First-principles data

[RPBE] W at the Σ9 (221)[1-10] symmetric tilt grain boundary in bcc Mo, 1.12 solute atoms per nm² (remark: the same calculation in r2SCAN missed its lab check; the solute's site lies off the boundary plane): energy change on moving the solute from its most stable bulk Mo site to the most stable segregation site (negative if bound) = 0.00 eV